With HSE06@PBE, we obtain for hafnium at the germanium position in GeSi3O8 (#10) (on 1 of 4 sublattice sites) a calculated largest energy gap near the Fermi level of 5.475 eV and a calculated occupied-unoccupied gap of 5.475 eV.